DFT results

r2SCAN run on amorphous phase of In-Ga-Zn-O with 4:2:3 cation stoichiometry, O atom (bonded to 1 In, 1 Ga and 1 Zn; 3.65 Å from the defect) at an O vacancy holding one H (charge -1; as H on metal; the missing O was bonded to 2 In and 2 Zn; nearest metals In at 1.7 Å, In at 2.1 Å, Zn at 2.3 Å, Zn at 2.3 Å and In at 3.2 Å) (remark: not checked against measurements; a learned potential made the glass; metals trap two of the electrons, and in HSE06 such forms are almost never as stable as charge +1; without the cell's charged background, about 0.2 eV higher per unit of positive charge; with the core hole its sign may differ) finished: O 1s XPS binding energy shift (initial-state approximation) referenced to the mean of all O sites in the defect-free film = -0.46 eV, initial-state chemical shift of the O 1s XPS binding energy from the same atom's defect-free value = -0.07 eV
r2SCAN run on low-density amorphous InGaZnO4 (5.53 g/cm³), O atom (bonded to 4 In; 3.55 Å from the defect) at interstitial H (charge +1; as a hydroxyl; nearest metals Ga at 2.3 Å, Zn at 2.3 Å, Zn at 2.7 Å, Ga at 2.8 Å and In at 3.0 Å) (remark: not checked against measurements; a learned potential made the glass; without the cell's charged background, about 0.2 eV higher per unit of positive charge; with the core hole its sign may differ) finished: O 1s XPS binding energy shift (initial-state approximation) referenced to the mean of all O sites in the defect-free film = -0.03 eV, initial-state chemical shift of the O 1s XPS binding energy from the same atom's defect-free value = 0.06 eV
r2SCAN run on amorphous In-Ga oxide (In:Ga = 1:1), O atom (bonded to 3 In and 1 Ga; 3.97 Å from the defect) at interstitial H (charge -1; as H on metal; nearest metals In at 1.8 Å, In at 2.1 Å, In at 3.1 Å, Ga at 3.3 Å and Ga at 3.3 Å) (remark: not checked against measurements; a learned potential made the glass; usually not the lowest form at this charge; includes a lasting rearrangement of the glass; without the cell's charged background, about 0.2 eV higher per unit of positive charge; with the core hole its sign may differ) finished: O 1s XPS binding energy shift (initial-state approximation) referenced to the mean of all O sites in the defect-free film = -0.01 eV, initial-state chemical shift of the O 1s XPS binding energy from the same atom's defect-free value = 0.15 eV
r2SCAN run on amorphous phase of In-Ga-Zn-O with 5:1:6 cation stoichiometry, O atom (bonded to 2 In and 1 Ga; 3.45 Å from the defect) at interstitial H (charge -1; as a hydroxyl; nearest metals Zn at 2.6 Å, In at 2.7 Å, Ga at 2.8 Å, Zn at 2.8 Å and In at 2.8 Å) (remark: not checked against measurements; a learned potential made the glass; it may ionize in a larger cell; metals trap two of the electrons, and in HSE06 such forms are almost never as stable as charge +1; without the cell's charged background, about 0.2 eV higher per unit of positive charge; with the core hole its sign may differ) finished: O 1s XPS binding energy shift (initial-state approximation) referenced to the mean of all O sites in the defect-free film = -0.03 eV, initial-state chemical shift of the O 1s XPS binding energy from the same atom's defect-free value = -0.10 eV
r2SCAN run on amorphous phase of In-Ga-Zn-O with 10:1:1 cation stoichiometry, O atom (bonded to 2 In and 1 Ga; to 3 In and 1 Ga without the defect; 3.24 Å from the defect) at an O vacancy (charge 0; the missing O was bonded to 3 In; nearest metals In at 2.1 Å, In at 2.2 Å, In at 2.8 Å, In at 3.6 Å and In at 3.6 Å) (remark: not checked against measurements; a learned potential made the glass; it may ionize in a larger cell; includes a lasting rearrangement of the glass; with the core hole its sign may differ) finished: O 1s XPS binding energy shift (initial-state approximation) referenced to the mean of all O sites in the defect-free film = -0.19 eV, initial-state chemical shift of the O 1s XPS binding energy from the same atom's defect-free value = -0.01 eV
r2SCAN run on indium gallium oxide (amorphous, 2 In per 1 Ga), O atom (bonded to 2 In and 1 Ga; 2.94 Å from the defect) at interstitial H (charge -1; as a hydroxyl; nearest metals In at 2.5 Å, In at 2.6 Å, In at 2.7 Å, Ga at 2.8 Å and Ga at 3.1 Å) (remark: not checked against measurements; a learned potential made the glass; metals trap two of the electrons, and in HSE06 such forms are almost never as stable as charge +1; includes a lasting rearrangement of the glass; without the cell's charged background, about 0.2 eV higher per unit of positive charge; with the core hole its sign may differ) finished: O 1s XPS binding energy shift (initial-state approximation) referenced to the mean of all O sites in the defect-free film = 0.08 eV, initial-state chemical shift of the O 1s XPS binding energy from the same atom's defect-free value = -0.13 eV
r2SCAN run on indium gallium oxide (amorphous, 3 In per 1 Ga), O atom (bonded to 4 In; 3.88 Å from the defect) at interstitial H (charge -1; as a hydroxyl; nearest metals In at 2.4 Å, Ga at 2.6 Å, In at 2.6 Å, In at 2.7 Å and In at 2.8 Å) (remark: not checked against measurements; a learned potential made the glass; it may ionize in a larger cell; metals trap two of the electrons, and in HSE06 such forms are almost never as stable as charge +1; without the cell's charged background, about 0.2 eV higher per unit of positive charge; with the core hole its sign may differ) finished: O 1s XPS binding energy shift (initial-state approximation) referenced to the mean of all O sites in the defect-free film = -0.19 eV, initial-state chemical shift of the O 1s XPS binding energy from the same atom's defect-free value = 0.04 eV
r2SCAN run on amorphous In-Ga-Zn oxide (In:Ga:Zn = 4:1:1), O atom (bonded to 2 In and 1 Ga; 3.68 Å from the defect) at an O vacancy holding one H (charge -1; as H on metal; the missing O was bonded to 2 In, 1 Ga and 1 Zn; nearest metals Zn at 2.0 Å, In at 2.2 Å, In at 2.3 Å, Ga at 2.5 Å and Ga at 3.3 Å) (remark: not checked against measurements; a learned potential made the glass; it may ionize in a larger cell; metals trap two of the electrons, and in HSE06 such forms are almost never as stable as charge +1; without the cell's charged background, about 0.2 eV higher per unit of positive charge; with the core hole its sign may differ) finished: O 1s XPS binding energy shift (initial-state approximation) referenced to the mean of all O sites in the defect-free film = -0.26 eV, initial-state chemical shift of the O 1s XPS binding energy from the same atom's defect-free value = -0.18 eV
r2SCAN run on amorphous Ga2O3, O atom (bonded to 3 Ga; 2.54 Å from the defect) at an O vacancy (charge +2; the missing O was bonded to 4 Ga; nearest metals Ga at 2.0 Å, Ga at 2.1 Å, Ga at 2.5 Å, Ga at 2.7 Å and Ga at 3.1 Å) (remark: not checked against measurements; a learned potential made the glass; without the cell's charged background, about 0.2 eV higher per unit of positive charge; with the core hole its sign may differ) finished: O 1s XPS binding energy shift (initial-state approximation) referenced to the mean of all O sites in the defect-free film = 0.34 eV, initial-state chemical shift of the O 1s XPS binding energy from the same atom's defect-free value = 0.39 eV
r2SCAN run on amorphous phase of In-Ga-Zn-O with 3:2:1 cation stoichiometry, O atom (of a hydroxyl; neighbours Ga at 1.95 Å (which has 4 O), In at 2.20 Å (5 O), In at 2.35 Å (6 O); H at 0.990 Å; 0.99 Å from the defect) at interstitial H (charge +1; as a hydroxyl; nearest metals Ga at 2.4 Å, In at 2.5 Å, In at 2.8 Å, In at 2.9 Å and In at 3.0 Å) (remark: not checked against measurements; a learned potential made the glass; without the cell's charged background, about 0.2 eV higher per unit of positive charge; with the core hole its sign may differ) finished: O 1s XPS binding energy shift (initial-state approximation) referenced to the mean of all O sites in the defect-free film = 1.39 eV, initial-state chemical shift of the O 1s XPS binding energy from the same atom's defect-free value = 1.78 eV
r2SCAN run on indium zinc oxide (amorphous, 5 In per 1 Zn), O atom (bonded to 3 In and 1 Zn; 3.09 Å from the defect) at an O vacancy holding two H (charge +2; as one H on metal and a hydroxyl; the missing O was bonded to 3 In; nearest metals In at 1.9 Å, In at 2.2 Å, In at 2.7 Å, In at 3.1 Å and In at 3.3 Å) (remark: not checked against measurements; a learned potential made the glass; without the cell's charged background, about 0.2 eV higher per unit of positive charge; with the core hole its sign may differ) finished: O 1s XPS binding energy shift (initial-state approximation) referenced to the mean of all O sites in the defect-free film = 0.41 eV, initial-state chemical shift of the O 1s XPS binding energy from the same atom's defect-free value = 0.09 eV
r2SCAN run on gallium zinc oxide (amorphous, 1 Ga per 5 Zn), O atom (bonded to 1 Ga and 3 Zn; 3.18 Å from the defect) at an O vacancy holding two H (charge +2; as one H on metal and a hydroxyl; the missing O was bonded to 2 Ga and 1 Zn; nearest metals Ga at 1.7 Å, Zn at 2.0 Å, Ga at 2.9 Å, Zn at 3.0 Å and Ga at 3.3 Å) (remark: not checked against measurements; a learned potential made the glass; without the cell's charged background, about 0.2 eV higher per unit of positive charge; with the core hole its sign may differ) finished: O 1s XPS binding energy shift (initial-state approximation) referenced to the mean of all O sites in the defect-free film = 0.36 eV, initial-state chemical shift of the O 1s XPS binding energy from the same atom's defect-free value = 0.81 eV
r2SCAN run on indium zinc oxide (amorphous, 1 In per 2 Zn), O atom (bonded to 3 In and 1 Zn; 2.86 Å from the defect) at interstitial H (charge +1; as a hydroxyl; nearest metals Zn at 2.3 Å, Zn at 2.4 Å, Zn at 2.5 Å, In at 2.6 Å and Zn at 2.7 Å) (remark: not checked against measurements; a learned potential made the glass; includes a lasting rearrangement of the glass; without the cell's charged background, about 0.2 eV higher per unit of positive charge; with the core hole its sign may differ) finished: O 1s XPS binding energy shift (initial-state approximation) referenced to the mean of all O sites in the defect-free film = -0.08 eV, initial-state chemical shift of the O 1s XPS binding energy from the same atom's defect-free value = 0.00 eV
r2SCAN run on amorphous In-Ga-Zn oxide (In:Ga:Zn = 3:1:1), O atom (bonded to 3 In; 3.25 Å from the defect) at an O vacancy (charge 0; the missing O was bonded to 3 In and 1 Zn; nearest metals In at 1.8 Å, In at 2.1 Å, Zn at 2.4 Å, In at 2.4 Å and Ga at 2.9 Å) (remark: not checked against measurements; a learned potential made the glass; with the core hole its sign may differ) finished: O 1s XPS binding energy shift (initial-state approximation) referenced to the mean of all O sites in the defect-free film = 0.21 eV, initial-state chemical shift of the O 1s XPS binding energy from the same atom's defect-free value = 0.44 eV
r2SCAN run on amorphous phase of In-Ga-Zn-O with 1:3:6 cation stoichiometry, O atom (bonded to 1 In, 1 Ga and 1 Zn; 3.83 Å from the defect) at an O vacancy holding one H (charge -1; as H on metal; the missing O was bonded to 3 In and 1 Zn; nearest metals In at 2.1 Å, Zn at 2.3 Å, In at 2.4 Å, In at 2.4 Å and In at 3.1 Å) (remark: not checked against measurements; a learned potential made the glass; it may ionize in a larger cell; metals trap two of the electrons, and in HSE06 such forms are almost never as stable as charge +1; without the cell's charged background, about 0.2 eV higher per unit of positive charge; with the core hole its sign may differ) finished: O 1s XPS binding energy shift (initial-state approximation) referenced to the mean of all O sites in the defect-free film = 0.18 eV, initial-state chemical shift of the O 1s XPS binding energy from the same atom's defect-free value = -0.07 eV
r2SCAN run on gallium zinc oxide (amorphous, 2 Ga per 1 Zn), O atom (bonded to 2 Ga and 1 Zn; 2.53 Å from the defect) at an O vacancy holding one H (charge -1; as H on metal; the missing O was bonded to 2 Ga and 1 Zn; nearest metals Zn at 1.8 Å, Ga at 1.8 Å, Ga at 2.4 Å, Ga at 3.0 Å and Ga at 3.2 Å) (remark: not checked against measurements; a learned potential made the glass; it may ionize in a larger cell; metals trap two of the electrons; without the cell's charged background, about 0.2 eV higher per unit of positive charge; with the core hole its sign may differ) finished: O 1s XPS binding energy shift (initial-state approximation) referenced to the mean of all O sites in the defect-free film = -0.04 eV, initial-state chemical shift of the O 1s XPS binding energy from the same atom's defect-free value = 0.17 eV